MgZnTe2 [#6] by r2SCAN → average of the 4 shortest interatomic distances from the Mg site 2.782 Å
Ba2PdNiSb2 [P-6m2], +2.4% biaxial strain in the (0001) plane, other dimensions held by HSE06 → theoretical electronic band gap 0.00 eV
MnFe4Pt3Pd4 [Pmmm], +1.5% shear strain between [100] and [010] by HSE06 (remark: not the ground state) → near-Fermi-level density of states (DOS, window half-width ≈ 0.4 eV) 0.331 states/eV per atom, spin polarisation near the Fermi level -31.27 %, largest on-site spin moment 4.252 μB
C10Cl8 [P21/c] by r²SCAN+D3(BJ) → ρ 2.061 g/cm³, avg. NN distance r_NN 1.536 Å, lattice parameter a 10.94 Å, b lattice parameter 6.220 Å, unit-cell parameter c 10.79 Å, β (conventional cell) 117.7 degrees